formula & symmetry & case & theory & remark & result \\
\hline
ZrSiO₄ & No. 141 & Hᵢ, charge -1, C2h symmetry, local vibrational mode: the highest of 2 & HSE06 at r2SCAN's lattice & rough, as the stretch pulls hard on its neighbours & harmonic wavenumber 2156 cm-1 \\
rutile TiO₂ & - & F_O-Al_Ti associate, charge -1, spin 1/2, about C1 symmetry, nucleus: F with 1 Al at 1.91 Å and 2 Ti at 2.18 to 2.20 Å, part of the defect, 4.44 Å from the atom with the most spin & PBEsol on HSE06 geometries & in a test radical the isotropic part was over 25% off the all-electron value & isotropic ¹⁹F hyperfine coupling a -0.39 MHz; axial ¹⁹F hyperfine coupling b (A∥ = a + 2b) 0.21 MHz \\
hydroxylated monoclinic HfO2(-111), with 2.3 terminal OH and 2.3 bridging OH per nm² & - & band of the Hf-O stretch of O bonded to three Hf and Si (mixed with the skeletal bend at Si bonded to two Cl, two O and Si; one mode per cell) at the reacting site after the step O-H* + Si2Cl6 → O-Si(SiCl3)Cl2* + HCl (SiCl3 = trichlorosilyl), 1.3 nm² cell & r2SCAN+rVV10 & such values missed their lab check in r2SCAN+rVV10; the product may have lower forms; less sure, as it couples to atoms that were held & harmonic wavenumber 452 cm-1; harmonic wavenumber with D in place of H 451 cm-1 \\
GaP & No. 216 & Mn substituting for Ga at the (111) coherent twin boundary, ortho-twin, in the -1 charge state & r2SCAN (VASP) & - & Bader charge of Mn (on the site nearest the fault plane) 1.0 e; shortest Mn-P distance (on the site nearest the fault plane) 2.402 Å; displacement of Mn off its site (on the site nearest the fault plane) 0.02 Å; Bader charge of Mn (far from the fault) 1.0 e; shortest Mn-P distance (far from the fault) 2.399 Å; displacement of Mn off its site (far from the fault) 0.00 Å \\
tin-doped HfO₂, orthorhombic, space group Pbcn (No. 60), 6.25% cation-site doping & - & ε_xx = ε_yy = 0% referred to the polar phase's (001) plane, this phase's own lowest-energy orientation, one SQS realization, Hf₃₀Sn₂O₆₄ & r2SCAN & not checked against measurements & energy relative to the polar Pca21 film 19.5 meV per formula unit \\
an O vacancy near the interface of HfO2/SiO2 on Si0.75Ge0.25(001) strained to Si & - & 0.3 Å into the Si0.75Ge0.25 from interface 1, the upper (001) face of Si0.75Ge0.25 against SiO2, total charge 0, reaction: Si-Si + H2 → Si-H + H-Si & HSE06 + transition-state theory with a kT/h prefactor & one path at one site in one model; not checked against measurements & log10 of the zero-point-corrected forward rate per second (at 125 °C) -17.1; log10 of the zero-point-corrected forward rate per second (at 400 °C) -4.6; log10 of the zero-point-corrected reverse rate per second (at 125 °C) -6.9; log10 of the zero-point-corrected reverse rate per second (at 400 °C) 1.4 \\
reaction Hf(MeCp)* → Hf(cyclo[C(CH2)CHCHCHCH])* + H* on Si-terminated HfSi(210) (axes b < c < a) & - & - & rev-vdW-DF2 & this method missed its lab check; the barrier may be too low, as DFT didn't follow the whole path & activation barrier from the adsorbed reactant 0.71 eV \\
Ti2Ni-type Mg₂Pd & - & geometry optimized at the r²SCAN level & HSE06 + Boltzmann transport with a constant mean free path & not checked against measurements & transverse orbital magnetoresistance Δρ/ρ (averaged over three axes, with field times mean free path at 100 T nm) 11 %; transverse orbital magnetoresistance Δρ/ρ (averaged over three axes, with field times mean free path at 1000 T nm) 190 %; longitudinal orbital magnetoresistance Δρ/ρ (averaged over three axes, with field times mean free path at 100 T nm) 5.6 %; longitudinal orbital magnetoresistance Δρ/ρ (averaged over three axes, with field times mean free path at 1000 T nm) 52 % \\
initially clean Cu(111) with 9.1 Cl atoms added per nm² & - & recoil ejection of CuCl from the surface, kick along the outward normal to the entire CuCl group with the ligands it shares with neighbours, 9 Cu–Cu, 2 Cu–Cl and 2 Cl–Cu surface bonds, Cu 1.60 Å beneath the top atom, cell area 0.66 nm², 0 K & r2SCAN+rVV10 on r2SCAN geometries & the same calculation in r2SCAN missed its lab check on differences between elements' cohesive energies & frozen-atom removal energy (to take neutral CuCl far away with every atom frozen) 4.70 eV \\
amorphous In-Ga-Zn-O (In:Ga:Zn = 3:2:1) & - & O atom (bonded to 2 In and 2 Ga; 3.83 Å from the defect) at an O vacancy (charge +2; the missing O was bonded to 1 In and 2 Ga; nearest metals In at 2.2 Å, Ga at 2.4 Å, Ga at 3.2 Å, In at 3.7 Å and Ga at 3.8 Å) & LAK on r2SCAN geometries & such values missed their lab check; a learned potential made the glass & quadrupole coupling C_Q of ¹⁷O 2.89 MHz \\
PtAl₂ & No. 225 & K_Al, element-rich limits at μ_i = μ_i(pure element) or where a vacancy formation energy reaches zero, other compounds neglected & PBEsol on r2SCAN geometries & not checked against measurements & solution energy (Pt-rich, K from bulk K) 2.43 eV; solution energy (Al-rich, K from bulk K) 3.73 eV \\
reaction Co(Me-amd)2* → Co(Me-amd)* + Me-amd* on Co(0001) & - & Me-amd: N,N'-dimethylacetamidinate & rev-vdW-DF2 & - & Co-N distance in the transition state (breaking bond) 2.70 Å; magnitude of the transition state's imaginary frequency (rigid slab) 108 cm-1; net Bader charge on the adsorbate in the transition state -0.78 e; zero-point correction to the forward barrier -0.07 eV \\
CCHCHCHC adsorbed on Ir(100) & - & - & rev-vdW-DF2 & - & net Bader charge on the adsorbate -0.62 e; work function change on adsorption (one adsorbate per 1.19 nm²) -0.76 eV; highest harmonic wavenumber of the adsorbate 3077 cm-1 \\
Co at a Ni site of the [001] Σ5 (310) symmetric tilt grain boundary in C1 (CaF2-type) NiSi₂ & - & most compressed Ni substitutional site, solute coverage 1/0.92 nm⁻² & r2SCAN & not checked against measurements & segregation energy from a substitutional site in bulk NiSi2 (negative if bound) 0.37 eV \\
amorphous-phase Ga₂O₃ & - & Ga atom (bonded to 4 O; 3.50 Å from the defect) at interstitial H (charge -1; as a hydroxyl; nearest metals Ga at 2.4 Å, Ga at 2.4 Å, Ga at 2.9 Å, Ga at 3.3 Å and Ga at 3.4 Å) & LAK on r2SCAN geometries & such values missed their lab check; a learned potential made the glass; metals trap two of the electrons; includes a lasting rearrangement of the glass & quadrupole coupling C_Q of ⁷¹Ga -14.0 MHz \\
Co interstitial defect in hydrogenated a-C with 36 at.% H & - & q = 0, average of the lowest-energy sites of the cells & r2SCAN & not checked against measurements; the glass is a bond-switching model; charge or spin leaves the guest in some cells; the glass settled further in some cells & solution energy (against bulk Co) 1.51 eV; solution energy (against a free Co atom) -3.11 eV \\
P on In's site near the interface of pseudomorphic In0.5Ga0.5As on InP(001) & - & 3.8 Å into the InP from interface 1, at a site bonded to 4 P, Fermi level at the VBM of In0.5Ga0.5As, against black P and tetragonal In & HISS & one site in one model; a hybrid's energy for a metal is a doubtful reference; not checked against measurements & formation energy (charge +2) 1.91 eV; formation energy (charge +1) 2.47 eV; formation energy (charge 0) 3.16 eV; formation energy (charge -1) 4.63 eV \\
amorphous In-Zn-O with In:Zn = 1:2 & - & O atom (neighbours Zn at 1.95 Å (which has 4 O), Zn at 2.00 Å (4 O), In at 2.10 Å (5 O), Zn at 2.45 Å (3 O); 3.34 Å from the defect) at an O vacancy (charge 0; the missing O was bonded to 1 In and 2 Zn; nearest metals Zn at 1.6 Å, Zn at 1.6 Å, In at 1.9 Å, Zn at 3.3 Å and Zn at 3.4 Å), convolved with a 1 eV broadening function, energies calibrated on the observed peak of ZnO & r2SCAN with a full core hole & such values missed their lab check; a learned potential made the glass & onset of the O K-edge absorption (where the cross-section reaches 0.25 Mb) 531.59 eV; centroid of the O K-edge absorption (over 528 to 548 eV) 538.16 eV; peak energy of the O K-edge absorption (1st of 2 peaks) 534.6 eV; peak energy of the O K-edge absorption (2nd of 2 peaks) 536.2 eV \\
Pd diffusion along the coincidence interface of Ru(0001) with Ti-terminated TiN(111) & - & matched at 16:13 surface cells, rotated by 13.9°, TiN strained by 0.3% and 0.3% & PBEsol & the same calculation in r2SCAN missed its lab check; an idealized interface & segregation energy from its most stable site in bulk Ru (negative if bound) -0.61 eV \\
2H-WSe₂ & - & O_Se-Nb_W associate, 2H polytype, at the measured lattice, charge -1, Cs symmetry, local vibrational mode: the 2nd highest of 5 & HSE06 & - & harmonic wavenumber 502 cm-1 \\
reconstructed OH-terminated amorphous InGaZnO₄ surface after OH-to-Cl exchange at 6.9 nm⁻² & - & recoil ejection of ZnCl from the surface, 13.2 eV outward normal kick, whole ZnCl moiety with shared ligands, anchored by 3 Zn-O, 1 Zn-Cl and 2 Cl-Zn bonds, Zn 1.70 Å below the highest atom, 1.16 nm² cell, 0 K, 1 trajectory & r2SCAN molecular dynamics & a learned potential made the glass & largest displacement in the slab (as the ZnCl comes clear) 1.47 Å \\
amorphous Al₂O₃/amorphous InGaZn₄O₇ heterostructure & - & O atom (bonded to 3 Zn at 1.90 to 2.04 Å and 1 Sn at 2.09 Å; bonded to the added Sn; 6.2 Å into the amorphous InGaZn4O7 from the other interface) at Sn on Zn's site with added H (charge +3; 6.2 Å into the amorphous InGaZn4O7 from the interface) in a stack & HSE06 & one small model of the interface; includes a wider rearrangement of the stack & intrinsic-atomic-orbital (IAO) charge of O (ground state) -1.23 e \\
p(2×2) buckled-dimer reconstruction of clean Si(100) & - & band of the Si-N stretch of N bonded to two C and Si (mixed with the symmetric N-C stretch of CH3 bonded to N; one mode per cell) at the reacting site after the step HfCp(NMe2)3 → Hf(C5H5)(NMe2)2* + NMe2*, lateral cell size 1.2 nm² & r2SCAN+rVV10 & the product may have lower forms & harmonic wavenumber 657 cm-1; harmonic wavenumber with D in place of H 615 cm-1 \\
amorphous In-Zn oxide (In:Zn = 1:1) & - & O atom (bonded to 3 In and 1 Zn; 3.89 Å from the defect) at interstitial H (charge -1; as H on metal; nearest metals In at 1.8 Å, In at 1.9 Å, Zn at 2.9 Å, Zn at 3.0 Å and Zn at 3.2 Å) & r2SCAN & not checked against measurements; a learned potential made the glass; usually not the lowest form at this charge; without the cell's charged background, about 0.2 eV higher per unit of positive charge; with the core hole its sign may differ & initial-state O 1s binding-energy shift (relative to its element's mean in the defect-free film) 0.38 eV; initial-state O 1s binding-energy shift (relative to the same atom without the defect) -0.02 eV \\
sinoite (Si₂N₂O) & - & O_N-B_Si associate, charge +1, spin 1/2, about C1 symmetry, nucleus: Si with 1 O at 1.61 Å and 3 N at 1.70 to 1.84 Å, 1.84 Å from the atom with the most spin & DD-PBE0 on HSE06 geometries & the isotropic part lacks core polarization & isotropic ²⁹Si hyperfine coupling a 25.0 MHz; axial ²⁹Si hyperfine coupling b (A∥ = a + 2b) 0.40 MHz \\
N-doped tetragonal (P42/nmc) Hf₀.₅Zr₀.₅O₂ with N on 3.12% of anion sites and charge-compensating O vacancies on 1.56% of O sites & - & ε_xx = ε_yy = -2% referred to the polar phase's (001) plane, this phase's own lowest-energy orientation, one SQS realization, Hf₁₆Zr₁₆O₆₁N₂ & LDA & not checked against measurements & shortest edge of the pseudocubic cell 4.899 Å; middle edge of the pseudocubic cell 5.059 Å; longest edge of the pseudocubic cell 5.090 Å \\
hydroxylated α-cristobalite SiO₂(101) (single silanols, 4.9 OH/nm²) & - & C atom (in C12H21O5Ti; bonded to O and 3 C; one of 2 alike) of the adsorbed product of the step O-Ti(C5Me5)(OMe)2* + O3 → O-Ti(OMe)2(C5Me5O3)* (earlier: Ti(C5Me5)(OMe)3 binds at O-H and loses OMe as MeOH), adsorbate coverage of 0.61 per nm² & PBEsol ΔSCF on r2SCAN+rVV10 geometries & its lab check passed, but had no case like this; the product may have lower forms & core-level C 1s binding energy (from the vacuum level of the adsorbate-free surface, calibrated to one measured line) 291.93 eV \\
HfZrO4 & Pc & F on O's site next to N on O's site, polar orthorhombic phase, Hf and Zr in alternate (001) planes, charge +1, spin 1/2, on the O site with 1 Hf and 2 Zr at a mean 2.11 Å and the O site with 2 Hf and 1 Zr at a mean 2.11 Å, about C1 symmetry, nucleus: F with 2 Zr at 2.14 to 2.29 Å and 1 Hf at 2.31 Å, part of the defect, 2.85 Å from the atom with the most spin & DD-PBE0 on HSE06 geometries & this charge is never the stable one & isotropic ¹⁹F hyperfine coupling a -7.31 MHz; axial ¹⁹F hyperfine coupling b (A∥ = a + 2b) 1.88 MHz; net spin on the atom (in its Voronoi cell) -0.002 electrons \\
one Nb atom filling a single Ti vacancy 4.0 Å beneath the Al-terminated (110) facet of Al₃Ti & - & - & r2SCAN+rVV10 on rescaled rev-vdW-DF2 geometries & the same calculation in rev-vdW-DF2 missed its lab check on pure metals & substitution energy (Nb taken from solid Nb, Ti returned to solid Ti) -0.14 eV \\
cleavage of the Hf-O bond in Hf(OSiH₃)₂(OH)-OSiH₃ (a model cluster for Hf silicate) by aqueous H₃PO₄ & - & pathway with the entering group first bound to the metal, at 1 M etchant with 3 more explicit waters & ωB97M-V/C-PCM//B3LYP-D4 & this method missed its lab check; the change with temperature is unreliable; the metal has fewer neighbors than in many solids, so may react far more easily than its film; the metal may hold too few waters; ωB97M-V's barriers on metals are below measured ones; forms with a further bridge, which can be much lower, were left out & log10 of the Eyring rate per bond in s⁻¹ (80 °C, 1 mol/L of etchant) 3.2; log10 of the Eyring rate per bond in s⁻¹ (160 °C, 1 mol/L of etchant) 4.9 \\
scission of surface-bound (CH₃)₃CNH into surface-bound CH₃C(CH₃)NH and CH₃ on the Hf/N termination of HfN(100) & - & - & optB88-vdW//rev-vdW-DF2 & not checked against measurements & reaction energy (each species adsorbed separately) -0.11 eV \\
7-cation-layer free-standing (0001) slab of hexagonal wurtzite ZnO (P63mc) & - & 2×2 supercell, 2 × (OH⁻ on the +P face, H⁺ on the −P face), 1 Ca_Zn per 36 Å² cell in the middle layers & r2SCAN on r2SCAN+rVV10 geometries & not checked against measurements; sensitive to the arrangement of H; its sign can depend on which middle layer the dopants took & change on doping in the vacuum-level step (polarization's positive face minus polarization's negative face) -0.19 eV \\